First-principles data

Task: estimate the r2SCAN+U+rVV10 result for MnO(OH) (P21, monoclinic).
Answer: net magnetization 1.00 μ_B/atom

Q: What does GGA-PBE give for NaAu (Fd-3m, cubic)?
A: The atomic volume is 20.6 Å³ per atom.

Q: What does r²SCAN give for Rb2NaIrBr6 (Fm-3m, cubic) (NM calculation)?
A: The rigidity modulus is 11 GPa and the E-modulus is 29 GPa.

Task: estimate the r²SCAN result for rock-salt EuS (Fm-3m, cubic).
Answer: volumetric mass density 6.03 g/cc, energy relative to competing phases -540 meV per atom, atomization energy per atom 5.02 eV atom⁻¹ and Fermi-level density of states 0.33 per eV per atom
In experiments on it, the density is 5.7 g/cm³ (cubic) and the cohesive energy is 204.8 kcal/mol (298 K).